## gadolinium and gallium co-doped monoclinic ZrO2 (P21/c) on 3.12% and 3.12% of cation sites respectively, with 1.56% of O sites vacant for charge compensation, zero pressure, one Zr30GdGaO63 SQS
HSE06 hybrid DFT results
remark: not checked against measurements
smallest of the three pseudocubic lattice parameters: 5.162 Å
second-longest pseudocubic lattice parameter: 5.195 Å
largest pseudocubic lattice parameter: 5.337 Å

## antipolar orthorhombic (Pbca) ZrO2 doped with 3.12 cat.% Ca, charge-compensated by oxygen vacancies on 1.56% of the O sites, Zr31CaO63 SQS supercell, one configuration, matched to the polar phase's (111) plane at -1% biaxial strain, own lowest-energy orientation
DFT (PBEsol) results
remark: not checked against measurements
smallest of the three pseudocubic lattice parameters: 5.018 Å
second-longest pseudocubic lattice parameter: 5.076 Å
largest pseudocubic lattice parameter: 5.238 Å

## antipolar orthorhombic (Pbca) HfO2 with Al on 12.5% of the cation sites and Ta on 12.5% of the cation sites, stress-free, one quasi-random Hf24Al4Ta4O64 cell
DFT-LDA results
remark: not checked against measurements
smallest of the three pseudocubic lattice parameters: 4.888 Å
second-longest pseudocubic lattice parameter: 4.956 Å
largest pseudocubic lattice parameter: 5.118 Å

## tetragonal (P42/nmc) HfO2 with uncompensated O vacancies on 1.56% of the O sites, coherent with the polar phase's (001) plane at 0% biaxial strain, in its own energetically preferred orientation, Hf32O63 simulation cell
DFT-LDA results
remark: not checked against measurements
smallest of the three pseudocubic lattice parameters: 4.976 Å
second-longest pseudocubic lattice parameter: 4.994 Å
largest pseudocubic lattice parameter: 5.181 Å

## Zn-doped monoclinic ZrO2 (P21/c) with Zn on 9.38% of cation sites and charge-compensating vacancies on 4.69% of O sites, zero pressure, one Zr29Zn3O61 SQS
DFT (PBEsol) results
remark: not checked against measurements
smallest of the three pseudocubic lattice parameters: 5.142 Å
second-longest pseudocubic lattice parameter: 5.157 Å
largest pseudocubic lattice parameter: 5.298 Å

## monoclinic P21/c ZrO2, in-plane lattice fixed to the polar phase's (001) plane at +3% biaxial strain, most stable orientation of this phase
DFT (PBEsol) results
remark: not checked against measurements
smallest of the three pseudocubic lattice parameters: 5.105 Å
second-longest pseudocubic lattice parameter: 5.202 Å
largest pseudocubic lattice parameter: 5.415 Å

## Hf0.5Zr0.5O2:Ti (Pca2₁, Ti on 6.25% of cation sites), Hf15Zr15Ti2O64 SQS supercell, one configuration, matched to the polar phase's (111) plane at +2% biaxial strain, own lowest-energy orientation
DFT-LDA results
remark: not checked against measurements
smallest of the three pseudocubic lattice parameters: 5.015 Å
second-longest pseudocubic lattice parameter: 5.026 Å
largest pseudocubic lattice parameter: 5.239 Å

## antipolar Pbca-HfO2 with 6.25% of the host cations replaced by silicon, Hf30Si2O64 SQS supercell, one configuration, matched to the polar phase's (001) plane at +1% biaxial strain, own lowest-energy orientation
r2SCAN+rVV10 results
remark: not checked against measurements
smallest of the three pseudocubic lattice parameters: 4.929 Å
second-longest pseudocubic lattice parameter: 5.037 Å
largest pseudocubic lattice parameter: 5.323 Å

## antipolar orthorhombic (Pbca) HfO2, clamped to the polar phase's (001) plane at -3% biaxial strain, in its own lowest orientation
r2SCAN+rVV10 results
remark: not checked against measurements
smallest of the three pseudocubic lattice parameters: 4.868 Å
second-longest pseudocubic lattice parameter: 5.074 Å
largest pseudocubic lattice parameter: 5.261 Å

## Sc-doped t-ZrO2 (P42/nmc) with 6.25% cation substitution, 1.56% charge-compensating and 1.56% uncompensated O vacancies per O site, zero pressure, one Zr30Sc2O62 SQS
DFT (PBEsol) results
remark: not checked against measurements
smallest of the three pseudocubic lattice parameters: 5.063 Å
second-longest pseudocubic lattice parameter: 5.064 Å
largest pseudocubic lattice parameter: 5.154 Å

## Si-doped monoclinic HfO2 (P21/c) with 3.12% of cation sites doped and uncompensated O vacancies on 1.56% of O sites, zero pressure, one Hf31SiO63 SQS
HSE06 hybrid DFT results
remark: not checked against measurements
smallest of the three pseudocubic lattice parameters: 5.144 Å
second-longest pseudocubic lattice parameter: 5.152 Å
largest pseudocubic lattice parameter: 5.321 Å

## N-substituted t-phase HfO2 (space group P42/nmc), 3.12% of anion sites N, 1.56% of O sites vacant for charge compensation, coherent with the polar phase's (111) plane at -2% biaxial strain, in its own energetically preferred orientation, Hf32O61N2 simulation cell
DFT-LDA results
remark: not checked against measurements; the tetragonal cell is distorted, and is tetragonal only on average
smallest of the three pseudocubic lattice parameters: 5.016 Å
second-longest pseudocubic lattice parameter: 5.020 Å
largest pseudocubic lattice parameter: 5.111 Å

## tetragonal (P42/nmc) Hf0.5Zr0.5O2 with N on 1.56% of the anion sites and F on 1.56% of the anion sites, zero pressure, one Hf16Zr16O62NF SQS
DFT (PBEsol) results
remark: not checked against measurements
smallest of the three pseudocubic lattice parameters: 5.064 Å
second-longest pseudocubic lattice parameter: 5.065 Å
largest pseudocubic lattice parameter: 5.180 Å

## tetragonal (P42/nmc) ZrO2 with Gd on 6.25% of the cation sites and Nb on 6.25% of the cation sites, stress-free, one quasi-random Zr28Gd2Nb2O64 cell
r2SCAN+rVV10 results
remark: not checked against measurements
smallest of the three pseudocubic lattice parameters: 5.094 Å
second-longest pseudocubic lattice parameter: 5.111 Å
largest pseudocubic lattice parameter: 5.207 Å

## Al-doped monoclinic HfO2 (P21/c) with Al on 6.25% of cation sites and charge-compensating vacancies on 1.56% of O sites, Hf30Al2O63 SQS supercell, one configuration, matched to the polar phase's (001) plane at +3% biaxial strain, own lowest-energy orientation
r2SCAN meta-GGA results
remark: not checked against measurements
smallest of the three pseudocubic lattice parameters: 5.079 Å
second-longest pseudocubic lattice parameter: 5.161 Å
largest pseudocubic lattice parameter: 5.401 Å

## Hf0.5Zr0.5O2 in the antipolar Pbca phase with Ge substituting on 3.12% of cation sites and uncompensated V_O on 3.12% of O sites, zero pressure, one Zr16Hf15GeO62 SQS
r2SCAN meta-GGA results
remark: not checked against measurements
smallest of the three pseudocubic lattice parameters: 5.017 Å
second-longest pseudocubic lattice parameter: 5.091 Å
largest pseudocubic lattice parameter: 5.255 Å